r²SCAN+rVV10 gives PbYCuTe₃ in Cmcm, #63 an electrons per atom (filled shells, Pb 6s) of 2.0, a band centre from the valence band top (filled shells, Pb 6s) of -8.12 eV, an electrons per atom (filled shells, Pb 6p) of 1.6, an electrons per atom (filled shells, Y 4d) of 2.0, an electrons per atom (filled shells, Cu 3d) of 9.8 and a band centre from the valence band top (filled shells, Cu 3d) of -2.25 eV.

DFT (r2SCAN) predicts that HfNi₆Al in P4/mmm, #123 has a states at the Fermi level per eV per atom of its element (Hf 5d) of 0.11, a states at the Fermi level per eV per atom of its element (Ni 3d) of 0.62 and a states at the Fermi level per eV per atom of its element (Al 3p) of 0.073.